First-principles data

| formula | space group | functional | theoretical largest energy gap near the Fermi level [eV] | theoretical energy gap between occupied and unoccupied states [eV] |
|---|---|---|---|---|
| ordered W0.5Mo0.5O3 | Pc, No. 7 | DFT-PBEsol | 1.623 | 1.623 |